Calculated properties

| Crystal | System | Functional | Remark | NN distance around La [angstrom] |
|---|---|---|---|---|
| extra La atom in organosilicate glass (SiCOH) with one methyl group to each Si | charge +2, mean over cells' lowest sites | r²SCAN | this method missed its lab check; the glass is a bond-switching model | 2.52 |